1. CdHgTe2 (P3m1, No. 156), (11-20)-oriented surface, 4.6 Å thick film: r2SCAN+rVV10 (remark: doubtful: it includes the strain energy of another functional's geometry) surface formation energy 0.25 J m⁻²
2. NaAg2TlSe2 (P-3m1, No. 164), (11-20)-oriented surface, 8.9 Å thick film: DFT-r2SCAN surface formation energy 0.35 J m⁻²
3. Rb2KRhCl6 (P-3m1), (10-10) surface, 12.1 Å film: DFT-PBEsol surface formation energy 0.09 J m⁻²
4. Nb2Mo (I4/mmm, No. 139), (001)-oriented surface, 14.6 Å thick film: DFT-r2SCAN surface formation energy 2.65 J m⁻²
5. SrPdF6 (R-3m, No. 166), (11-20)-oriented surface, 3.6 Å thick film: DFT-PBEsol surface formation energy 0.19 J m⁻²
6. Ni7Cu2 (P-62m, No. 189), (10-10)-oriented surface, 17.6 Å thick film: DFT-r2SCAN surface formation energy 1.90 J m⁻²
7. SrPtSb (P-6m2, No. 187), (11-20)-oriented surface, 6.8 Å thick film: DFT-HSE06 (remark: doubtful: it includes the strain energy of another functional's geometry) surface formation energy 0.95 J m⁻²
8. TiRu5Al4 (P4/mmm), (110) surface, 4.2 Å film: HISS (remark: doubtful: it includes the strain energy of another functional's geometry) surface formation energy 2.79 J m⁻²